Computed values

r²SCAN gives Re on Mo's site next to Se on S's site in 2H-MoS2 (P63/mmc) (2H polytype, at the measured lattice, charge +1) (remark: such values missed their lab check, which had only other elements) a S 2p core-electron binding energy shift ΔCEBE referenced to defect-free bulk (initial-state model, mean of 3 atoms at a distance of 2.5 Å from the defect centre) of 0.69 eV, a Mo 3d core-electron binding energy shift ΔCEBE referenced to defect-free bulk (initial-state model, mean of 2 atoms at a distance of 2.6 Å from the defect centre) of 0.41 eV, a mean S 2p BE shift vs. defect-free bulk in the initial-state approximation (2 atoms 3.4 Å from the defect centre, lower-valued of 2 groups at this distance) of 0.39 eV, a sulfur 2p initial-state chemical shift in binding energy, referenced to the perfect lattice and averaged over the 2 atoms in the higher-valued of 2 distinct sets lying 3.4 Å from the centre of the defect of 0.67 eV, a Mo 3d core-electron binding energy shift ΔCEBE referenced to defect-free bulk (initial-state model, mean of 2 atoms at a distance of 3.4 Å from the defect centre) of 0.46 eV and a Mo 3d core-electron binding energy shift ΔCEBE referenced to defect-free bulk (initial-state model, mean of 2 atoms at a distance of 4.1 Å from the defect centre) of 0.45 eV.